First-principles data

Q: What does DFT-r2SCAN give for Mg3IrO6 (magnesium iridium oxide) (R-3)?
A: The magnetization M is 0.00 μB/atom.